With rev-vdW-DF2, we obtain for MoS4W (space group P-6m2) an electron effective mass m* of 0.58 m_0.
Calculations on O5TaV (space group Pm) (keeping the TaNbO5 lattice) with DFT (PBE) (remark: doubtful) yield an electron effective mass m* of 0.79 m_0.
With revPBE, we obtain for ideal β-cristobalite GeO2 (P = 1.5 GPa) an electron effective mass m* of 0.31 m_0.
With r2SCAN meta-GGA, we obtain for HfS8Sn3 (space group R-3m) (ε_biax = +1.5% in the (0001) plane, all other strains zero) an electron effective mass m* of 0.43 m_0.
With PBE+SOC, we obtain for a two-dimensional structure of C2NbSb an electron effective mass m* of 0.26 m_0.
With r2SCAN meta-GGA, we obtain for Ba3O9Ti2Zr (space group Pmm2) an electron effective mass m* of 0.81 m_0.
With DFT (PBEsol), we obtain for As4IKO6 (space group P6/mmm) ((0001) biaxial strain, ε = +1%) an electron effective mass m* of 0.36 m_0.
With DFT-LDA, we obtain for La2O6PbTi (space group R-3) (remark: doubtful) an electron effective mass m* of 3.74 m_0.
With r2SCAN meta-GGA, we obtain for As2Ge2STe4 (space group Cm) (remark: doubtful: the gap is so narrow that the bands may be inverted) an electron effective mass m* of 0.07 m_0.
With DFT-LDA, we obtain for HgSO4 (space group F-43m) an electron effective mass m* of 0.47 m_0.
Calculations on ZnSiN2 (space group R-3m) (+3.6% shear strain between [0001] and [11-20]) with DFT (PBE) yield an electron effective mass m* of 0.38 m_0.
Calculations on Br3CsPb (space group Amm2) ([010] axis strained uniaxially by +2.4%) with DFT (PBEsol) (remark: doubtful: the result may have an error that comes from the set-up or the analysis) yield an electron effective mass m* of 0.26 m_0.
Calculations on MoO12W3 (space group P4) with DFT (PBE) (remark: doubtful) yield an electron effective mass m* of 0.24 m_0.
Calculations on HfO8Si2Sn (space group I-4m2) with DFT (PBEsol) yield an electron effective mass m* of 0.42 m_0.
With DFT-LDA, we obtain for AlN2Y (space group R-3m) an electron effective mass m* of 0.31 m_0.
Calculations on alpha-N4Si3 ([11-20] axis strained uniaxially by -1%) with GFN1-xTB (tight binding) yield an electron effective mass m* of 0.90 m_0. In the lab, N4Si3 (amorphous) shows an electron mass of 0.5 m_e (film, approximate value).